Simulation summary

Calculations on an O atom (bonded to 4 In; 2.90 Å from the defect) at interstitial H (charge -1; as a hydroxyl; nearest metals Ga at 2.5 Å, Ga at 2.5 Å, In at 2.6 Å, In at 2.7 Å and In at 2.8 Å) in non-crystalline In–Ga–Zn oxide with [In]:[Ga]:[Zn] = 4:1:1 with DFT (r2SCAN) (remark: not checked against measurements; a learned potential made the glass; the structure isn't a minimum in HSE06; metals trap two of the electrons, and in HSE06 such forms are almost never as stable as charge +1; without the cell's charged background, about 0.2 eV higher per unit of positive charge; with the core hole its sign may differ) yield an initial-state contribution to the O 1s binding energy shift from the average over O atoms in the defect-free film of 0.32 eV and a defect-induced initial-state shift in the O 1s binding energy of the same atom of 0.16 eV.
Calculations on one N atom on suspended monolayer hexagonal BN with a tetravacancy of one B and its three bonded neighbours with RPBE-D3(0) on r2SCAN+rVV10 geometries (remark: barely checked against measurements) yield an adsorption energy at the most favorable site (isolated-atom reference, positive if exothermic) of 6.03 eV, an energy relative to ½ N2, at its deepest site of -1.00 eV and an energy of the most stable site referenced to the pristine-sheet adatom of -5.61 eV.
With r2SCAN+rVV10, we obtain for the reaction O-H* + O-Fe(C5H5)* → (O)2Fe* + CpH (later ligand exchange; following O-H* + FeCp2 → O-Fe(C5H5)* + CpH; the grafted Fe is bonded to one O and one OH of the surface) on a-SiO2 with 4.1 OH/nm² (1.45 nm² cell) (remark: a structure isn't fully relaxed; one patch of a glass that a learned potential made) a ΔE_ZPE of activation of -0.09 eV.
With RPBE at r2SCAN's lattice, we obtain for the As-N pair (As_Si–N_i) in 4H-silicon carbide in P63mc (4H polytype, charge 0, C1 symmetry, local vibrational mode: the 2nd highest of 2) (remark: may lie within the host's longitudinal optical band) a harm. freq. of 964 cm-1.
Calculations on the reaction SiH3Cl* → SiH2Cl* + H* on Si-terminated PtSi(011) (axes b < a < c) precovered with 4.4 PF3 per nm² (1.58 nm² cell) with r2SCAN+rVV10//rev-vdW-DF2 (remark: the same calculation in rev-vdW-DF2 missed its lab check on clean surfaces' barriers; the layer has a lower arrangement that the search missed; counts from the reactant's rearranged layer; the search may have missed a lower arrangement of the layer; any barrier to entering the layer is left out; the top lies below the separated reactants or products) yield an apparent activation barrier, referenced to the gas-phase reactant of -0.32 eV.
With HSE06 on r2SCAN geometries, we obtain for a Zn atom (bonded to 4 O; 3.33 Å from the defect) at an O vacancy (charge 0; the missing O was bonded to 1 Ga and 2 Zn; nearest metals Ga at 1.5 Å, Zn at 1.5 Å, Zn at 1.9 Å, Ga at 3.0 Å and Zn at 3.3 Å) in amorphous Ga-Zn-O with Ga:Zn = 1:2 (remark: such values missed their lab check; a learned potential made the glass) a zinc-67 quadrupolar coupling C_Q of 14.3 MHz.
Calculations on a Ta dopant on a Zr site in m-zirconium dioxide (charge 0, spin 1/2, about C1 symmetry, nucleus: Zr with 7 O at 2.06 to 2.27 Å, 3.47 Å from the atom with the most spin) with DD-PBE0 on HSE06 geometries (remark: hardly checked against measurements for such a metal; the isotropic part lacks core polarization) yield a ⁹¹Zr anisotropic hyperfine coupling constant b (A∥ = a + 2b) of -0.49 MHz.
Calculations on a Rh dopant on a Mg site in MgZn7Se8 in F-43m (an ordered alloy, with the pure elements as reservoirs) with r2SCAN with HSE06 band edges (remark: not checked against measurements) yield a defect formation energy at mid-gap of 3.55 eV and a stable charge state q at midgap EF of 0.00 e.
Calculations on Ru(C2H5)Cp(CO)2 adsorbed on Ru(10-15) precovered with 4.1 C2H5 per nm² (1.69 nm² cell) with r2SCAN+rVV10//rev-vdW-DF2 (remark: the same calculation in rev-vdW-DF2 missed its lab check on clean surfaces) yield an adsorption energy (negative values indicate binding) of -2.50 eV.
With LAK ΔSCF on r2SCAN geometries, we obtain for a Ti atom (bonded to 3 N at 2.01 to 2.09 Å, 2 O at 2.11 to 2.36 Å and 1 F at 2.56 Å; bonded to the added F; in the electrode's outer plane that the polarization points towards) at interstitial F (2.4 Å into the orthorhombic Hf0.5Zr0.5O2 from the electrode's outer plane that the polarization points towards) in a stack of o-Hf0.5Zr0.5O2 layer with TiN(111) contacts on both sides and a surplus of 5.6 O atoms per nm² (remark: atoms' shifts narrowly missed their lab check; one small model of the interface; the oxide has a head-to-head domain wall) a Ti 2p BE shift vs. the same atom without the defect of -0.06 eV.
With ωB97M-V//ωB97X-D3(BJ), we obtain for the gas-phase dissociation Cr(CO)5(CNMe)⁺ → Cr(CO)5 + CNMe⁺ (CNMe: methyl isocyanide) (remark: not checked against measurements; far from the other functionals; the double hybrid and the other functionals disagree) an energy of dissociation at 0 K of 6.32 eV.
With PBEsol on HSE06 geometries, we obtain for an O vacancy with added Cl (charge -1; 0.1 Å into the amorphous SiO2 from the interface; nearest its centre are Cl at 0.0 Å, Hf at 2.5 Å and Zr at 2.5 Å) in a stack of orthorhombic Hf0.5Zr0.5O2(100) slab supported on non-crystalline SiO2 (remark: atoms' shifts narrowly missed their lab check; one small model of the interface; the alloy is an ordered stand-in; includes a wider rearrangement of the stack; atoms move off their sites) a defect-induced initial-state Hf 4f core-level shift for one atom 2.5 Å from the defect center of -0.37 eV, a defect-induced initial-state Zr 3d core-level shift for one atom 2.5 Å from the defect center of -0.23 eV, a defect-induced initial-state O 1s core-level shift for one atom 2.6 Å from the defect center of -0.36 eV, a defect-induced initial-state O 1s core-level shift for one atom 2.7 Å from the defect center of -0.57 eV, a defect-induced initial-state O 1s core-level shift for one atom 2.8 Å from the defect center of -0.38 eV and a defect-induced initial-state O 1s core-level shift for one atom 2.9 Å from the defect center of -1.68 eV.
With PBEsol ΔSCF on r2SCAN+rVV10 geometries, we obtain for a C atom (in C2H3O2; bonded to 3 H and C) of reacted acetic acid (split into C2H3O2 (on Si) and H (on N)) on pristine β-Si3N4(10-10) (coverage 0.76 per nm²) (remark: not checked against measurements; other products may be lower; less sure, as electrons probably drifted into a level that the hole pulls down) a chemical shift ΔEb of the carbon 1s binding energy relative to carbon bonded to 3 hydrogen atoms and to carbon in AcOH vapour of 0.91 eV.
Calculations on the N-S pair (N_O–S_O) in beta-gallium(III) oxide in C2/m (in its lowest form at each charge) with hybrid DFT (HSE06) (remark: its two charges lie on unlike sites or axes; not checked against measurements) yield a thermodynamic transition level ε(+3/+1) relative to the valence band maximum at a hydrostatic volumetric strain of -1.5% of 1.254 eV, a thermodynamic transition level ε(+3/+1) relative to the valence band maximum at a hydrostatic volumetric strain of +1.5% of 1.297 eV, a defect level E(+3/+1) − Ev, (001) biaxial strain of -2% of 1.492 eV, a defect level E(+3/+1) − Ev, (001) biaxial strain of +2% of 0.942 eV, a (+3/+1) charge transition level above the VBM at -1% strain under uniaxial stress along [100] of 1.340 eV and a (+3/+1) charge transition level above the VBM at +1% strain under uniaxial stress along [100] of 1.206 eV.
With r2SCAN on HSE06 geometries, we obtain for the Sc-vacancy pair (Sc_Hf–V_O) in polar orthorhombic hafnia in Pca21 (charge +2, spin 1/2, on the O site with 3 Hf at a mean 2.10 Å, about C1 symmetry, nucleus: O with 2 Hf at 2.06 to 2.18 Å and 1 Sc at 2.09 Å, 2.73 Å from the atom with the most spin) (remark: the electron may be partly the host's own; in a test radical the isotropic part was over 25% off the all-electron value) a ¹⁷O isotropic hyperfine coupling constant of -4.78 MHz and a uniaxial hyperfine constant b of the oxygen-17 nucleus (A∥ = a + 2b) of -5.08 MHz.
With ωB97X-D3(BJ), we obtain for the gas-phase reaction Hf(CH3O)(MeCp)2(CH3) + SiH3NHSiH3 → Hf(N(SiH3)2)(MeCp)2(CH3) + CH3OH (second reactant: a molecular model of an imide bridge; surface modeled: silicon nitride) a ΔrS(298 K, 1 bar) of -43.2 J/(mol K).
With PBE0-D3(BJ)/SMD//B3LYP-D4, we obtain for the aqueous reaction Zr(OSiH3)2(OH)-OSiH3 + HF (Zr–O cleavage, Zr silicate cluster model) (3 further explicit waters, etchant at 1 mol/L, a path on which the metal first binds the new group) (remark: this method missed its lab check; includes the metal's uptake of water; the metal may hold too few waters; forms with a further bridge, which can be much lower, were left out) a ΔG(separated reactants → product complex) at 25 °C of -25.6 kJ/mol.
With RPBE on rescaled r2SCAN geometries, we obtain for I migration by the interstitial mechanism in Ti2N in P42/mnm (remark: not checked against measurements; the lowest interstitial has a host atom off its site, which may take a high barrier to reach; in the undisturbed crystal it would dissolve less, bind to vacancies more strongly and perhaps move faster; the small cell strains the interstitial, raising its energy; the small cell strains the saddle, raising its energy; reaching this path from the most stable site may cost more) an activation energy for migration along [001] neglecting zero-point energy of 0.45 eV and an activation energy for migration parallel to [001] including r2SCAN zero-point energy of 0.44 eV.
With transition-state theory on r2SCAN+rVV10, we obtain for the reaction Si-O + HBr → Si-Br + H-O of one molecule with one Si-O bond in methyl-terminated OSG (SiCOH) with Me/Si ≈ 0.33 (Si30C10O55H30 cell) (at one 1.61 Å bond picked as typical, with the attacked Si bonded to 4 O, and the leaving O to 2 Si at an angle of 138° to the bond) (remark: not checked against measurements; the glass is a bond-switching model; rough, as the saddle's unstable mode wasn't resolved; no tunnelling or back reaction) a log10 of the attempt frequency in s⁻¹ at 25 °C, including the zero-point energy factor of 10.1, a log10(k/s⁻¹) at 400 °C, with the molecule already next to the bond of -4.8, a base-10 logarithm of the per-bond reaction rate in s⁻¹ under equilibrium with the gas phase (p = 1 bar, T = 400 °C) of -8.6, a log10 of the attempt frequency in s⁻¹ at 400 °C, including the zero-point energy factor of 10.8, a log10(k/s⁻¹) at 900 °C, with the molecule already next to the bond of 2.0 and a base-10 logarithm of the per-bond reaction rate in s⁻¹ under equilibrium with the gas phase (p = 1 bar, T = 900 °C) of -2.8.
Calculations on F_ads on the Se surface of free-standing monolayer 2H-WSSe (Janus) with rev-vdW-DF2 yield a most stable charge state for EF at midgap of -1 e.
With harmonic transition-state theory on optB88-vdW//rev-vdW-DF2, we obtain for the reaction Mo((CH3)3CN)2Cl2* → Mo((CH3)3CN)2Cl* + Cl* on Mo(110) precovered with 5.7 CH3 per nm² (1.75 nm² cell) (remark: the same calculation in rev-vdW-DF2 missed its lab check on clean surfaces' barriers; a ligand has nearly left the adsorbed molecule; the saddle has no imaginary mode on a rigid slab; may be too fast, as any rise to the separated fragments isn't counted) a log10 of the forward rate constant in s⁻¹ at 200 °C of 10.0, a log10 of the forward rate constant in s⁻¹ at 300 °C of 10.4 and a log10 of the forward rate constant in s⁻¹ at 400 °C of 10.6.
With DFT (r2SCAN), we obtain for B on Si's site next to P on Si's site in HfSiO4 in I41/amd (charge 0, Cs symmetry, local vibrational mode: the 3rd highest of 6, in a phonon gap) (remark: its lab check passed, but had no case like this) a harm. freq. of 817 cm-1 and a harmonic vibrational frequency with the defect's ¹¹B replaced by ¹⁰B of 847 cm-1.
Calculations on F in-diffusion at Si-terminated Mo3Si(110) (the most weakly bound atom of an adsorbed layer of 10.3 F atoms/nm² (7 per cell), with the others left on the surface, from its most stable site up to 2.15 Å deep to that 2.15 to 4.3 Å deep) with r2SCAN+rVV10 + harmonic transition-state theory on rescaled rev-vdW-DF2 geometries and vibrations (remark: not checked against measurements) yield a log10 k (k in s⁻¹) at 200 °C of 12.5, a log10 k (k in s⁻¹) at 300 °C of 12.6 and a log10 k (k in s⁻¹) at 400 °C of 12.6.
Calculations on F⁻ attack on SiH(SiH3)2–H (molecular model of silicon) in water with rupture of the Si–H bond (no further explicit waters, etchant at 1 mol/L, associative path) with ωB97M-V/C-PCM//B3LYP-D4 (remark: this method missed its lab check; rough, as its top isn't a saddle; with so few waters the barrier may be far off) yield a Gibbs free energy of activation ΔG‡ at 25 °C for the greatest climb from the reactants or any previously reached minimum of 89.0 kJ/mol and a log10 of the pseudo-first-order Eyring rate constant per bond in s⁻¹ at 25 °C and 1 mol/L etchant of -2.8.